{"formula": "ZrSi2", "sg": "Cmcm", "case": "randomly placed interstitial N atoms, 5.9 per 100 lattice sites", "xc": "r2SCAN on PBEsol geometries", "remark": "the interstitials may not be on their most stable site", "density of states at the Fermi level [states/(eV atom)]": 0.24}